With r2SCAN+rVV10, we obtain for Zn4CdSe5 (I-4m2) a net magnetization of 0.00 μ_B/atom. With r2SCAN+U, we obtain for Ti2VO4 (Fdd2) a calculated lowest direct bandgap of 0.74 eV.